Computed values

1. rhombohedral Pd4CoCu3O8 (palladium cobalt copper oxide) in R-3m, rhombohedral: BEEF-vdW D(E) averaged from about 0.4 eV below to about 0.4 eV above E_F 0.681 states/eV per atom, electron spin polarization in an energy window around E_F -6.52 %, maximum atom-resolved spin moment 0.337 Bohr magnetons
2. orthorhombic Co-Al compound Co5Al6 in Immm, orthorhombic: GGA-PBEsol D(E) averaged from about 0.4 eV below to about 0.4 eV above E_F 0.461 states/eV per atom, Hill shear modulus 107.5 GPa, Hill Young's modulus E_H 266.5 GPa, Poisson's ratio (Voigt–Reuss–Hill average) 0.240, polycrystalline longitudinal sound velocity 7.429 km s⁻¹, polycrystalline transverse sound velocity 4.345 km s⁻¹
3. hexagonal ZrCr6Ge6 (zirconium chromium germanide) in P6/mmm, hexagonal, -1.5% strain applied along the [0001] axis: GGA-PBEsol D(E) averaged from about 0.4 eV below to about 0.4 eV above E_F 0.853 states/eV per atom, strain energy E_s 3.787 meV per atom, uniaxial stress σ (positive in tension) -5.864 GPa
4. Pd2AuTl in P42/mmc: SCAN D(E) averaged from about 0.4 eV below to about 0.4 eV above E_F 0.365 states/eV per atom
5. cubic Mn-Co-Cu-Al compound Mn4CoCu7Al4 in P-43m, cubic: TM D(E) averaged from about 0.4 eV below to about 0.4 eV above E_F 0.429 states/eV per atom, electron spin polarization in an energy window around E_F -20.06 %, maximum atom-resolved spin moment 3.346 Bohr magnetons
6. LuSe5 in Cmcm, +3% biaxial strain in the (010) plane, other dimensions held: rev-vdW-DF2 D(E) averaged from about 0.4 eV below to about 0.4 eV above E_F 0.587 states/eV per atom, strain energy E_s 13.39 meV per atom, mean in-plane stress (negative in compression) 2.447 GPa
7. trigonal Sn5Ge10Pb in P3m1, trigonal, (0001) in-plane biaxial strain of +2%: HSE D(E) averaged from about 0.4 eV below to about 0.4 eV above E_F 0.059 states/eV per atom
8. tetragonal Fe-Pb compound FePb4 in P4/mcc, tetragonal: GGA-PBEsol (remark: doubtful) D(E) averaged from about 0.4 eV below to about 0.4 eV above E_F 0.675 states/eV per atom
9. orthorhombic VS (vanadium sulfide) in Cmcm, orthorhombic: r²SCAN D(E) averaged from about 0.4 eV below to about 0.4 eV above E_F 0.756 states/eV per atom
10. monoclinic Sn5Se6 (tin selenide) in C2/m, monoclinic: HSE D(E) averaged from about 0.4 eV below to about 0.4 eV above E_F 0.337 states/eV per atom
11. orthorhombic Mo2TiVO8 (molybdenum titanium vanadium oxide) in Cmmm, orthorhombic: HSE (remark: not the ground state) D(E) averaged from about 0.4 eV below to about 0.4 eV above E_F 0.120 states/eV per atom, electron spin polarization in an energy window around E_F 41.65 %, maximum atom-resolved spin moment 1.537 Bohr magnetons
12. monoclinic Sc5GeSeS4 in C2/m, monoclinic, (010) in-plane biaxial strain of +2.4%: r²SCAN D(E) averaged from about 0.4 eV below to about 0.4 eV above E_F 0.237 states/eV per atom, strain energy E_s 12.86 meV per atom, mean in-plane stress (negative in compression) 3.978 GPa